compound, system, method, remark, "E_th (thermochemical, 0 K) [eV]"
gas-phase DEA reaction HfFCl3 + e⁻ → HfCl3 + F⁻, -, PBE0-D3(BJ)//ωB97X-D3(BJ), not checked against measurements, 3.49
gas-phase dissociative electron attachment e⁻ + Mo(MeCp)(CO)2 → Mo(CO)2⁻ + MeCp, -, ωB97M-V//ωB97X-D3(BJ), not checked against measurements, 3.36
dissociative electron attachment to gas-phase Co(SiH3) giving Co⁻ + SiH3, -, CCSD(T)//ωB97X-D3(BJ), not checked against measurements, 1.51
electron-induced heterolytic dissociation Mo(C2H4)(CO)2 → Mo(C2H4)(CO)⁻ + CO⁺ in the gas phase, -, PBE0-D3(BJ)//ωB97X-D3(BJ), not checked against measurements; a ground state's spin is unsure, 15.41
the gas-phase ion-pair formation e⁻ + SeEtF → SeF⁻ + C2H5⁺ + e⁻, -, ωB97M-V//ωB97X-D3(BJ), not checked against measurements, 8.45
the gas-phase dissociative ionization e⁻ + MoMeF3 → MoMeF2⁺ + F + 2 e⁻, -, ωB97M-V//ωB97X-D3(BJ), not checked against measurements, 13.54
gas-phase dissociative ionization e⁻ + Ru(CO)2(CNMe) → Ru(CO)2⁺ + CNMe + 2 e⁻, CNMe: methyl isocyanide, CCSD(T)//ωB97X-D3(BJ), not checked against measurements, 9.52
gas-phase dissociative ionization e⁻ + Cu(NEt2) → Cu⁺ + NEt2 + 2 e⁻, -, ωB97M-V//ωB97X-D3(BJ), not checked against measurements, 9.67